Simulation summary

| Crystal | Symmetry | Case | Functional | Remark | Result |
|---|---|---|---|---|---|
| tetragonal YNi2GeAs | #107 | at the lattice parameters of YNi2GeP | r2SCAN | - | density of states N(E) averaged over approximately E_F ± 0.2 eV 0.414 states/eV per atom |
| tetragonal CrPt4 | #87 | - | r2SCAN+SOC | not the ground state | density of states N(E) averaged over approximately E_F ± 0.2 eV 1.272 states/eV per atom; largest local magnetic moment (spin contribution) 3.240 μ_B; maximum magnitude of the site-projected orbital moment 0.144 μ_B |
| Ga2Sb | P63/mmc | -1.2% uniaxial strain along [0001] | r2SCAN | doubtful | density of states N(E) averaged over approximately E_F ± 0.2 eV 0.383 states/eV per atom; energy difference ΔE with respect to the unstrained lattice 0.626 meV/atom |
| rocksalt GaSb | - | - | r2SCAN | - | density of states N(E) averaged over approximately E_F ± 0.2 eV 0.549 states/eV per atom; mean magnitude of the group velocity on the Fermi surface 11.59 10⁵ m/s; relative energy vs. the sphalerite-type polymorph 298.8 meV/atom |
| orthorhombic MgScNi | #63 | - | HISS | - | density of states N(E) averaged over approximately E_F ± 0.2 eV 0.541 states/eV per atom |
| orthorhombic TiCoIrAl | #47 | - | OFR2 | - | density of states N(E) averaged over approximately E_F ± 0.2 eV 0.380 states/eV per atom; mean magnitude of the group velocity on the Fermi surface 3.511 10⁵ m/s; spin polarisation of the electronic states near the Fermi level 86.51 %; largest local magnetic moment (spin contribution) 1.053 μ_B |
| cubic V6NiPt | #200 | at the lattice parameters of Ta6NiPt | r2SCAN | - | density of states N(E) averaged over approximately E_F ± 0.2 eV 1.623 states/eV per atom |
| orthorhombic NbMnIrNi | #47 | - | PBEsol+SOC | - | density of states N(E) averaged over approximately E_F ± 0.2 eV 0.844 states/eV per atom; largest local magnetic moment (spin contribution) 2.566 μ_B; maximum magnitude of the site-projected orbital moment 0.037 μ_B |
| rhombohedral VTiCN | #160 | at p = 2.5 GPa | HISS | - | density of states N(E) averaged over approximately E_F ± 0.2 eV 0.278 states/eV per atom; mean magnitude of the group velocity on the Fermi surface 6.103 10⁵ m/s |
| cubic TaRuCoZn | #216 | - | LAK | - | density of states N(E) averaged over approximately E_F ± 0.2 eV 0.109 states/eV per atom |
| Cd4SnS5 | I4/mmm | at 1 GPa | PBEsol | - | density of states N(E) averaged over approximately E_F ± 0.2 eV 0.131 states/eV per atom |
| hexagonal BaNi3Zn2 | #191 | - | HSE12s | - | density of states N(E) averaged over approximately E_F ± 0.2 eV 0.338 states/eV per atom |
| cubic MgRuCuSn | #216 | - | rev-vdW-DF2 | - | density of states N(E) averaged over approximately E_F ± 0.2 eV 0.518 states/eV per atom; mean magnitude of the group velocity on the Fermi surface 5.869 10⁵ m/s |
| RuB2-type OsB2 | - | ε_biax = +2% in the (001) plane, all other strains zero | AM05 | - | density of states N(E) averaged over approximately E_F ± 0.2 eV 0.210 states/eV per atom; energy difference ΔE with respect to the unstrained lattice 16.32 meV/atom; direction-averaged in-plane stress σ_ip (positive for tension) 13.99 GPa |
| hexagonal PdNiP | #189 | at the lattice parameters of FeNiP | optB88-vdW | - | density of states N(E) averaged over approximately E_F ± 0.2 eV 0.518 states/eV per atom |
| tetragonal Y4Ir3Pd | #123 | - | PBEsol | - | density of states N(E) averaged over approximately E_F ± 0.2 eV 0.512 states/eV per atom |
| trigonal TaMo2S5Se | #156 | - | PBEsol | - | density of states N(E) averaged over approximately E_F ± 0.2 eV 0.283 states/eV per atom |
| tetragonal SrMgPdGe2 | #119 | [100], [001] shear strain component = +3% | HSE06 | - | density of states N(E) averaged over approximately E_F ± 0.2 eV 0.271 states/eV per atom; energy difference ΔE with respect to the unstrained lattice 3.206 meV/atom; shear stress component 1.597 GPa |
| LaRhNiGa2 | I-4m2 | - | LDA (VWN) | - | density of states N(E) averaged over approximately E_F ± 0.2 eV 0.740 states/eV per atom |
| cubic MgLa2Al | #225 | - | r2SCAN | - | density of states N(E) averaged over approximately E_F ± 0.2 eV 0.762 states/eV per atom; mean magnitude of the group velocity on the Fermi surface 2.655 10⁵ m/s; unscreened plasma energy averaged over polarisation directions 2.298 eV; (ρλ)_avg over directions 29.07 10⁻¹⁶ Ω m² |
| orthorhombic WV3N4 | #25 | - | optB88-vdW | - | density of states N(E) averaged over approximately E_F ± 0.2 eV 0.335 states/eV per atom |
| monoclinic Sr2MgAlIn2 | #8 | [010] axis strained uniaxially by +2.25% | PBEsol | - | density of states N(E) averaged over approximately E_F ± 0.2 eV 0.429 states/eV per atom; energy difference ΔE with respect to the unstrained lattice 2.881 meV/atom; uniaxial stress (tension positive) 1.425 GPa |
| hexagonal Ti2NbCu6 | #191 | - | LDA (VWN) | - | density of states N(E) averaged over approximately E_F ± 0.2 eV 0.552 states/eV per atom |
| trigonal TaNb2S2Se4 | #156 | at the lattice parameters of TaPt2S2Se4 | vdW-DF3-opt1 | - | density of states N(E) averaged over approximately E_F ± 0.2 eV 0.805 states/eV per atom |
| Zr3TaC2N2 | R-3m | +3% biaxial strain in the (0001) plane, other dimensions held | HSE06 | - | density of states N(E) averaged over approximately E_F ± 0.2 eV 0.274 states/eV per atom; energy difference ΔE with respect to the unstrained lattice 41.41 meV/atom; direction-averaged in-plane stress σ_ip (positive for tension) 17.44 GPa |
| Heusler ZrCu2In | - | at p = 4 GPa | LDA | - | density of states N(E) averaged over approximately E_F ± 0.2 eV 0.309 states/eV per atom; mean magnitude of the group velocity on the Fermi surface 7.186 10⁵ m/s |
| Ti4C2GeSn | P-6m2 | - | WC | - | density of states N(E) averaged over approximately E_F ± 0.2 eV 0.420 states/eV per atom |
| tetragonal Sc2CuAl | #123 | - | LAK | - | density of states N(E) averaged over approximately E_F ± 0.2 eV 0.564 states/eV per atom; mean magnitude of the group velocity on the Fermi surface 4.030 10⁵ m/s |
| La2Rh4NiPdB2 | I4/mmm | -1.5% uniaxial strain along [001] | PBEsol | - | density of states N(E) averaged over approximately E_F ± 0.2 eV 0.145 states/eV per atom; energy difference ΔE with respect to the unstrained lattice 2.476 meV/atom; uniaxial stress (tension positive) -3.598 GPa |
| CrC | Fm-3m | +0.8% biaxial strain in the (110) plane | SOGGA | - | density of states N(E) averaged over approximately E_F ± 0.2 eV 1.086 states/eV per atom; mean magnitude of the group velocity on the Fermi surface 2.765 10⁵ m/s; spin polarisation of the electronic states near the Fermi level 38.86 %; largest local magnetic moment (spin contribution) 0.768 μ_B; energy difference ΔE with respect to the unstrained lattice 1.008 meV/atom; direction-averaged in-plane stress σ_ip (positive for tension) 3.322 GPa |
| TaPt6Al | P4/mmm | - | HSE06 | - | density of states N(E) averaged over approximately E_F ± 0.2 eV 0.116 states/eV per atom; G_H 111.0 GPa; Hill Young's modulus E_H 292.0 GPa; C11 376.6 GPa; C12 214.8 GPa; C13 204.3 GPa |
| tetragonal BaPt2Ga2 | #139 | - | revTPSS | - | density of states N(E) averaged over approximately E_F ± 0.2 eV 0.531 states/eV per atom |